Computed values

With GGA-PBEsol, we obtain for a neutral vacancy on the Sb sublattice in tetragonal GaTi5Sb2 [I4/mcm] (32-atom supercell) a D(E) averaged from about 0.4 eV below to about 0.4 eV above EF of 0.987 states/eV per atom. With rMS-RPBEl, we obtain for neutral antisite Co on the Sc sublattice in trigonal CoScP [P31m] (27-atom supercell) a D(E) averaged from about 0.4 eV below to about 0.4 eV above EF of 0.351 states/eV per atom, a spin polarization near the Fermi level of -25.33 %, a total spin magnetic moment of the cell of 12.64 μ_B and a maximum local spin moment of 1.718 μ_B. With GGA-PBEsol, we obtain for Sb on the Nb site (next to 3 C) in trigonal Al2Nb4CN [P-3m1] (25% Sb doping) a D(E) averaged from about 0.4 eV below to about 0.4 eV above EF of 0.490 states/eV per atom. With r²SCAN, we obtain for K on the Ba site in hexagonal Ba2Zn2SiSn [P-6m2] (site fraction 1/8) a D(E) averaged from about 0.4 eV below to about 0.4 eV above EF of 0.282 states/eV per atom. Calculations on Ru on the W site in D019 Ir3W (site fraction 1/6) with WC yield a D(E) averaged from about 0.4 eV below to about 0.4 eV above EF of 0.710 states/eV per atom. Calculations on tetragonal Zn2Rh2Ba [I4/mmm] with optB88-vdW yield a D(E) averaged from about 0.4 eV below to about 0.4 eV above EF of 0.531 states/eV per atom. With N12, we obtain for Nb substituting for Hf in HfTi3Al2 [P-3m1] (1 in 6) a D(E) averaged from about 0.4 eV below to about 0.4 eV above EF of 1.020 states/eV per atom. With vdW-DF, we obtain for a neutral native N interstitial in orthorhombic NbTa6N7 [Amm2] (28-atom supercell) a D(E) averaged from about 0.4 eV below to about 0.4 eV above EF of 0.165 states/eV per atom. Calculations on Au4AlP10 [R3m] with DFT-LDA yield a D(E) averaged from about 0.4 eV below to about 0.4 eV above EF of 0.233 states/eV per atom. With HSE, we obtain for Zn substituting for In in PdAu5In2 [Pbam] (25% Zn) a D(E) averaged from about 0.4 eV below to about 0.4 eV above EF of 0.276 states/eV per atom. Calculations on Ni on the Au site in rhombohedral AuRh3Y2 [R-3m] (site fraction 1/4) with r²SCAN yield a D(E) averaged from about 0.4 eV below to about 0.4 eV above EF of 0.733 states/eV per atom. Calculations on tetragonal Pd2SrGeP [I4mm] with GGA-PBEsol yield a D(E) averaged from about 0.4 eV below to about 0.4 eV above EF of 0.487 states/eV per atom. With HISS, we obtain for monoclinic Ga4Ir2Mn [C2/m] a D(E) averaged from about 0.4 eV below to about 0.4 eV above EF of 0.203 states/eV per atom, a spin polarization near the Fermi level of -25.59 % and a maximum local spin moment of 4.105 μ_B. With GGA-PBEsol, we obtain for a neutral native Te interstitial in trigonal Pd2Te3 [P-3m1] (30-atom supercell) a D(E) averaged from about 0.4 eV below to about 0.4 eV above EF of 0.519 states/eV per atom. With GGA-PBEsol, we obtain for a neutral vacancy on the Ga sublattice in trigonal Ga2TaSr3O9 [P-3m1] (30-atom supercell) a D(E) averaged from about 0.4 eV below to about 0.4 eV above EF of 0.742 states/eV per atom. With HISS, we obtain for neutral antisite Zn on the Fe sublattice in tetragonal Zn3FeY4 [P4/mmm] (32-atom supercell) (remark: doubtful: the cells may be in different spin or electronic states, so their differences needn't come from the stated change) a D(E) averaged from about 0.4 eV below to about 0.4 eV above EF of 0.564 states/eV per atom, a spin polarization near the Fermi level of 0.29 %, a total spin magnetic moment of the cell of 5.219 μ_B and a maximum local spin moment of 2.876 μ_B.